Computed values

At the DFT (PBEsol) level, InAl2N2Sb [I-4m2] shows a near-Fermi-level density of states (DOS, window half-width ≈ 0.2 eV) of 0.365 states/eV per atom. At the rSCAN level, antifluorite Rb$_2$S [Fm-3m] (remark: doubtful) shows a harmonic average of the effective mass of holes over crystal directions of 2.776 mₑ. According to DFT (PBE), AlTa [P-3m1] has a cell volume per atom of 17.4 Å3/atom. According to DFT (PBEsol), beta-cristobalite O$_2$Si [I-42d] (uniaxial strain ∥ [001]: +1%) has a lowest ω$_{opt}$(Γ) (< 0 if imaginary) of 126.7 cm-1.